Simulation summary

LuScO3 (R3m), -1.5% uniaxial strain along [0001] by DFT-PBEsol -> softest optical mode frequency at q = 0 (negative if unstable) 123.8 cm^-1
Heusler MnNi<sub>2</sub>Si by SevenNet-l3i5 (machine-learned potential) -> softest optical mode frequency at q = 0 (negative if unstable) 136.7 cm^-1
WO<sub>3</sub> (tungsten(VI) oxide) (Cmcm) by DFT (r2SCAN) -> softest optical mode frequency at q = 0 (negative if unstable) 71.44 cm^-1
IrMoO<sub>5</sub> (Pmma) by DFT-PBEsol -> softest optical mode frequency at q = 0 (negative if unstable) 91.43 cm^-1
ZnPbSSe (R3m) by PET-OMAD-S (machine-learned potential) -> softest optical mode frequency at q = 0 (negative if unstable) 44.54 cm^-1
ordered ZnS<sub>0.5</sub>Se<sub>0.5</sub> (P3m1), -1% uniaxial strain along [11-20] by SevenNet-0 (machine-learned potential) -> softest optical mode frequency at q = 0 (negative if unstable) 67.18 cm^-1
HfZr (P-6m2), at 4.5 GPa by DFT-PBE -> softest optical mode frequency at q = 0 (negative if unstable) 83.04 cm^-1
MgCdZn<sub>4</sub>O<sub>6</sub> (Cm) by DFT-PBEsol -> softest optical mode frequency at q = 0 (negative if unstable) 54.45 cm^-1
ordered Sn<sub>0.375</sub>Si<sub>0.125</sub>Ge<sub>0.5</sub> (P3m1), -1.5% biaxial strain in the (11-20) plane by GFN1-xTB (tight binding) -> softest optical mode frequency at q = 0 (negative if unstable) 16.06 cm^-1
ordered K<sub>0.5</sub>Li<sub>0.5</sub>BiO<sub>3</sub> (R32), on the lattice of KLiNb2O6 by DFT-PBEsol -> softest optical mode frequency at q = 0 (negative if unstable) -209.0 cm^-1
Ba<sub>2</sub>FeNbO<sub>6</sub> (barium iron niobate) (P4/mmm) by PET-OMat-S (machine-learned potential) (remark: not the ground state) -> softest optical mode frequency at q = 0 (negative if unstable) -104.3 cm^-1
wurtzite aluminum antimonide by DFT-PBEsol -> softest optical mode frequency at q = 0 (negative if unstable) 44.20 cm^-1
MnRhNiGe (F-43m) by PET-OMat-S (machine-learned potential) -> softest optical mode frequency at q = 0 (negative if unstable) 122.2 cm^-1
ordered PbZr<sub>0.5</sub>Ti<sub>0.5</sub>O<sub>3</sub> (Fm-3m) by SevenNet-l3i5 (machine-learned potential) -> softest optical mode frequency at q = 0 (negative if unstable) -140.0 cm^-1
tetragonal PTO (P4mm), -3% uniaxial strain along [100] by DFT-PBE -> softest optical mode frequency at q = 0 (negative if unstable) 92.64 cm^-1
B1 magnesium oxide, +3% biaxial strain in the (111) plane by DFT (LDA) -> softest optical mode frequency at q = 0 (negative if unstable) 360.2 cm^-1, average high-frequency dielectric constant 3.249, n<sub>∞</sub> (orientational average) 1.803, extraordinary minus ordinary refractive index -0.017 [experiment: unstrained MgO (periclase, Fm-3m): refractive index 1.74 (visible light); unstrained MgO (rocksalt, Fm-3m): electronic permittivity 2.94]
Bi2IrAlO6 (P4/mmm) by DFT-PBEsol -> softest optical mode frequency at q = 0 (negative if unstable) -320.2 cm^-1
KScO<sub>2</sub> (R-3m) by DFT (LDA) -> softest optical mode frequency at q = 0 (negative if unstable) 139.2 cm^-1
Ca<sub>3</sub>In (Fm-3m) by PET-OMat-S (machine-learned potential) -> softest optical mode frequency at q = 0 (negative if unstable) 78.97 cm^-1
AgZnSi (P-6m2) by PET-MAD-S 1.6 (machine-learned potential) -> softest optical mode frequency at q = 0 (negative if unstable) -30.30 cm^-1
4H-germanium, -2% biaxial strain in the (0001) plane by PET-OMAD-S (machine-learned potential) -> softest optical mode frequency at q = 0 (negative if unstable) 46.26 cm^-1
ordered Ba<sub>0.5</sub>Ca<sub>0.5</sub>Zr<sub>0.5</sub>Ti<sub>0.5</sub>O<sub>3</sub> (F-43m) by MACE-MPA-0 (machine-learned potential) -> softest optical mode frequency at q = 0 (negative if unstable) -160.2 cm^-1
Mg<sub>4</sub>Bi<sub>2</sub>O<sub>9</sub> (P-3c1) by DFT-PBE -> softest optical mode frequency at q = 0 (negative if unstable) 67.79 cm^-1
WReSe4, sheet by DFT-PBEsol -> softest optical mode frequency at q = 0 (negative if unstable) 100.1 cm^-1
ordered Sn<sub>0.25</sub>Ge<sub>0.5</sub>Si<sub>0.25</sub>O<sub>2</sub> (Cmm2) by DFT-PBEsol -> softest optical mode frequency at q = 0 (negative if unstable) 143.6 cm^-1
Li2TaSbO6 (R3), at 6 GPa by DFT-PBE -> softest optical mode frequency at q = 0 (negative if unstable) 175.9 cm^-1, average high-frequency dielectric constant 4.591, n<sub>∞</sub> (orientational average) 2.143, extraordinary minus ordinary refractive index 0.051
Ge<sub>2</sub>Si<sub>5</sub>C<sub>5</sub> (P3m1) by GFN1-xTB (tight binding) (remark: doubtful: it relaxed to a cell whose proportions differ from the given one's by over 8%) -> softest optical mode frequency at q = 0 (negative if unstable) -42.79 cm^-1
Sn<sub>2</sub>AsF (Pmn2<sub>1</sub>) by optB88-vdW (remark: doubtful) -> softest optical mode frequency at q = 0 (negative if unstable) -50.08 cm^-1
La2ZnZrO6 (R-3) by MACE-MPA-0 (machine-learned potential) -> softest optical mode frequency at q = 0 (negative if unstable) -66.45 cm^-1
ordered Sn<sub>0.25</sub>Si<sub>0.25</sub>Ge<sub>0.5</sub> (I-42d), -1% uniaxial strain along [001] by PET-MAD-S 1.6 (machine-learned potential) -> softest optical mode frequency at q = 0 (negative if unstable) 72.74 cm^-1
NbN (niobium nitride) (I4<sub>1</sub>md) by DFT (r2SCAN) -> softest optical mode frequency at q = 0 (negative if unstable) 220.2 cm^-1
wurtzite zinc sulphide (P6<sub>3</sub>mc) by DFT (LDA) -> softest optical mode frequency at q = 0 (negative if unstable) 63.55 cm^-1